Hf₃N₄Sc [#221] / r2SCAN / theoretical density 11.49 g cm⁻³ / formation energy ΔEcp relative to the most competing phases 7 meV atom⁻¹ / cohesive energy Ec 7.29 eV/atom / total density of states (TDOS) at EF 0.26 per eV per atom